Boltzmann equation in r²SCAN gives NbBO4 (I41/amd, #141) a share of the lattice thermal conductivity that is tunnelling between modes at 300 K by the Boltzmann equation in r2SCAN of 1.22 %, a ratio of the best direction's lattice thermal conductivity to the worst's at 300 K by the Boltzmann equation in r2SCAN of 1.34, a lattice thermal conductivity in its worst direction at 300 K by the Boltzmann equation in r2SCAN of 34.50 W/(m K), a mean width of the phonons, as a share of their frequency, at 300 K by the Boltzmann equation in r2SCAN of 0.65 %, a mean lattice thermal conductivity at 300 K by the Boltzmann equation in r2SCAN of 38.40 W/(m K) and a mean lattice thermal conductivity in r2SCAN at 300 K in grains of 20 nm of 9.75 W/(m K).
As measured, AgInTe2 (I-42d) has a thermal conductivity of 0.8 W/(m K) (chalcopyrite, polycrystal, total thermal conductivity). Boltzmann equation in r²SCAN gives AgInTe2 (I-42d, #122) a share of the lattice thermal conductivity that is tunnelling between modes at 300 K by the Boltzmann equation in r2SCAN of 4.52 %, a ratio of the best direction's lattice thermal conductivity to the worst's at 300 K by the Boltzmann equation in r2SCAN of 1.10, a lattice thermal conductivity in its worst direction at 300 K by the Boltzmann equation in r2SCAN of 1.83 W/(m K), a mean width of the phonons, as a share of their frequency, at 300 K by the Boltzmann equation in r2SCAN of 5.26 %, a mean lattice thermal conductivity at 300 K by the Boltzmann equation in r2SCAN of 1.89 W/(m K) and a mean lattice thermal conductivity in r2SCAN at 300 K in grains of 20 nm of 0.569 W/(m K).
Boltzmann equation in r²SCAN gives BaZr2O5 (C2/m, #12) a share of the lattice thermal conductivity that is tunnelling between modes at 300 K by the Boltzmann equation in r2SCAN of 36.14 %, a ratio of the best direction's lattice thermal conductivity to the worst's at 300 K by the Boltzmann equation in r2SCAN of 1.89, a lattice thermal conductivity in its worst direction at 300 K by the Boltzmann equation in r2SCAN of 1.25 W/(m K), a mean width of the phonons, as a share of their frequency, at 300 K by the Boltzmann equation in r2SCAN of 5.51 % and a mean lattice thermal conductivity in r2SCAN at 300 K of 1.77 W/(m K).
Boltzmann equation in r²SCAN+rVV10 predicts that CuInGeSe4 (I-4) has a share of the lattice thermal conductivity that is tunnelling between modes at 300 K by the Boltzmann equation in r2SCAN of 1.35 %, a ratio of the best direction's lattice thermal conductivity to the worst's at 300 K by the Boltzmann equation in r2SCAN of 1.54, a lattice thermal conductivity in its worst direction at 300 K by the Boltzmann equation in r2SCAN of 4.00 W/(m K), a mean width of the phonons, as a share of their frequency, at 300 K by the Boltzmann equation in r2SCAN of 1.38 % and a mean lattice thermal conductivity in r2SCAN with dispersion forces at 300 K of 4.7 W/(m K).
Boltzmann equation in r²SCAN predicts that Sc2(CN2)3 (R-3c, #167) has a share of the lattice thermal conductivity that is tunnelling between modes at 300 K by the Boltzmann equation in r2SCAN of 10.51 %, a ratio of the best direction's lattice thermal conductivity to the worst's at 300 K by the Boltzmann equation in r2SCAN of 1.45, a lattice thermal conductivity in its worst direction at 300 K by the Boltzmann equation in r2SCAN of 3.96 W/(m K), a mean width of the phonons, as a share of their frequency, at 300 K by the Boltzmann equation in r2SCAN of 2.13 % and a mean lattice thermal conductivity in r2SCAN at 300 K of 4.56 W/(m K).
Boltzmann equation in r²SCAN predicts that SrV2O5 (Pmmn) has a share of the lattice thermal conductivity that is tunnelling between modes at 300 K by the Boltzmann equation in r2SCAN of 3.75 % and a mean width of the phonons, as a share of their frequency, at 300 K by the Boltzmann equation in r2SCAN of 1.56 %.
Boltzmann equation in r²SCAN+rVV10 predicts that stannite Cu2HgGeTe4 (I-42m, #121) has a share of the lattice thermal conductivity that is tunnelling between modes at 300 K by the Boltzmann equation in r2SCAN of 3.00 % and a mean width of the phonons, as a share of their frequency, at 300 K by the Boltzmann equation in r2SCAN of 2.13 %.
Boltzmann equation in r²SCAN+rVV10 predicts that Cu2GeTe2S (Imm2, #44) has a share of the lattice thermal conductivity that is tunnelling between modes at 300 K by the Boltzmann equation in r2SCAN of 2.59 % and a mean width of the phonons, as a share of their frequency, at 300 K by the Boltzmann equation in r2SCAN of 3.44 %.
Boltzmann equation in r²SCAN predicts that BaY2S4 (Pnma) has a share of the lattice thermal conductivity that is tunnelling between modes at 300 K by the Boltzmann equation in r2SCAN of 6.52 %, a ratio of the best direction's lattice thermal conductivity to the worst's at 300 K by the Boltzmann equation in r2SCAN of 2.07, a lattice thermal conductivity in its worst direction at 300 K by the Boltzmann equation in r2SCAN of 2.31 W/(m K), a mean width of the phonons, as a share of their frequency, in r2SCAN at 300 K of 1.6 % and a mean lattice thermal conductivity at 300 K by the Boltzmann equation in r2SCAN of 3.14 W/(m K).
Boltzmann equation in r²SCAN predicts that wurtzite-derived ZnSiN2 has a share of the lattice thermal conductivity that is tunnelling between modes at 300 K by the Boltzmann equation in r2SCAN of 0.40 %, a ratio of the best direction's lattice thermal conductivity to the worst's at 300 K by the Boltzmann equation in r2SCAN of 1.18, a lattice thermal conductivity in its worst direction at 300 K by the Boltzmann equation in r2SCAN of 50.96 W/(m K), a mean width of the phonons, as a share of their frequency, at 300 K by the Boltzmann equation in r2SCAN of 0.75 %, a mean lattice thermal conductivity at 300 K by the Boltzmann equation in r2SCAN of 54.60 W/(m K) and a mean lattice thermal conductivity in r2SCAN at 300 K in grains of 20 nm of 4.76 W/(m K).
Boltzmann equation in r²SCAN predicts that CaBe2As2 (P-3m1) has a share of the lattice thermal conductivity that is tunnelling between modes at 300 K by the Boltzmann equation in r2SCAN of 0.41 %, a ratio of the best direction's lattice thermal conductivity to the worst's at 300 K by the Boltzmann equation in r2SCAN of 1.98, a lattice thermal conductivity in its worst direction at 300 K by the Boltzmann equation in r2SCAN of 15.62 W/(m K), a mean width of the phonons, as a share of their frequency, at 300 K by the Boltzmann equation in r2SCAN of 0.61 % and a mean lattice thermal conductivity in r2SCAN at 300 K of 25.81 W/(m K).
Boltzmann equation in r²SCAN predicts that double perovskite Ba2InTaO6 has a share of the lattice thermal conductivity that is tunnelling between modes at 300 K by the Boltzmann equation in r2SCAN of 5.70 %, a ratio of the best direction's lattice thermal conductivity to the worst's at 300 K by the Boltzmann equation in r2SCAN of 1.00, a lattice thermal conductivity in its worst direction at 300 K by the Boltzmann equation in r2SCAN of 6.63 W/(m K), a mean width of the phonons, as a share of their frequency, at 300 K by the Boltzmann equation in r2SCAN of 2.09 % and a mean lattice thermal conductivity in r2SCAN at 300 K of 6.63 W/(m K).
Boltzmann equation in r²SCAN predicts that CdPo (F-43m, #216) has a share of the lattice thermal conductivity that is tunnelling between modes at 300 K by the Boltzmann equation in r2SCAN of 2.00 % and a mean width of the phonons, as a share of their frequency, at 300 K by the Boltzmann equation in r2SCAN of 2.70 %.
Boltzmann equation in r²SCAN gives SmInS3 (Pmc21, #26) a share of the lattice thermal conductivity that is tunnelling between modes at 300 K by the Boltzmann equation in r2SCAN of 4.60 %, a ratio of the best direction's lattice thermal conductivity to the worst's at 300 K by the Boltzmann equation in r2SCAN of 2.32, a lattice thermal conductivity in r2SCAN at 300 K in the worst direction of 1.72 W/(m K), a mean width of the phonons, as a share of their frequency, at 300 K by the Boltzmann equation in r2SCAN of 2.37 % and a mean lattice thermal conductivity at 300 K by the Boltzmann equation in r2SCAN of 2.90 W/(m K).
Boltzmann equation in r²SCAN predicts that KInCr2O8 (R-3) has a share of the lattice thermal conductivity that is tunnelling between modes at 300 K by the Boltzmann equation in r2SCAN of 18.98 %, a ratio of the best direction's lattice thermal conductivity to the worst's at 300 K by the Boltzmann equation in r2SCAN of 2.15, a lattice thermal conductivity in its worst direction at 300 K by the Boltzmann equation in r2SCAN of 0.82 W/(m K), a mean width of the phonons, as a share of their frequency, at 300 K by the Boltzmann equation in r2SCAN of 4.08 % and a mean lattice thermal conductivity in r2SCAN at 300 K of 1.5 W/(m K).
Boltzmann equation in r²SCAN predicts that In2Ga4O9 (P-3c1, #165) has a share of the lattice thermal conductivity that is tunnelling between modes at 300 K by the Boltzmann equation in r2SCAN of 10.00 %, a ratio of the best direction's lattice thermal conductivity to the worst's at 300 K by the Boltzmann equation in r2SCAN of 1.37, a lattice thermal conductivity in its worst direction at 300 K by the Boltzmann equation in r2SCAN of 6.34 W/(m K), a mean width of the phonons, as a share of their frequency, at 300 K by the Boltzmann equation in r2SCAN of 2.30 % and a mean lattice thermal conductivity at 300 K by the Boltzmann equation in r2SCAN of 7.12 W/(m K).